Calculated properties

1. 3C-silicon carbide (F4̄3m, #216), carbon-vacancy pair (C_Si–V_Si), 3C polytype, charge -1, spin 3/2, about Cs symmetry, nucleus: Si with 4 C at 1.83 to 1.91 Å, 5.13 Å from the atom with the most spin: hybrid DFT (HSE06) (remark: the isotropic part lacks core polarization) eigenvalue of A(²⁹Si) closest to zero 8.33 MHz, intermediate-magnitude principal value of the ²⁹Si hyperfine tensor 8.55 MHz, largest-magnitude principal value of the ²⁹Si hyperfine tensor 8.77 MHz
2. β-silicon nitride, technetium-for-silicon substitution (Tc_Si), charge -2, spin 1/2, about C1 symmetry, nucleus: Si with 4 N at 1.65 to 1.77 Å, 3.06 Å from the atom with the most spin: hybrid DFT (HSE06) (remark: the isotropic part lacks core polarization) eigenvalue of A(²⁹Si) closest to zero -37.8 MHz, intermediate-magnitude principal value of the ²⁹Si hyperfine tensor -39.2 MHz, largest-magnitude principal value of the ²⁹Si hyperfine tensor -43.5 MHz
3. diamond cubic silicon (Fd3̄m, #227), germanium-copper pair (Ge_Si–Cuᵢ), charge 0, spin 1/2, about C2v symmetry, nucleus: Si with 4 Si at 2.35 Å, 4.77 Å from the atom with the most spin, mean of 2 alike: hybrid DFT (HSE06) (remark: probably depends on the cell's size; the isotropic part lacks core polarization) eigenvalue of A(²⁹Si) closest to zero -67.3 MHz, intermediate-magnitude principal value of the ²⁹Si hyperfine tensor -67.3 MHz, largest-magnitude principal value of the ²⁹Si hyperfine tensor -73.9 MHz
4. zinc-blende SiGe (F-43m), interstitial vanadium (V, which isn't a vacancy), an ordered alloy, charge +1, spin 2, about Td symmetry, nucleus: Si with 4 Ge at 2.40 Å, 4.62 Å from the atom with the most spin, mean of 12 alike: hybrid DFT (HSE06) (remark: the ground state is unsure; a mean over unlike nuclei or directions; the isotropic part lacks core polarization) eigenvalue of A(²⁹Si) closest to zero -2.34 MHz, intermediate-magnitude principal value of the ²⁹Si hyperfine tensor -2.41 MHz, largest-magnitude principal value of the ²⁹Si hyperfine tensor -2.68 MHz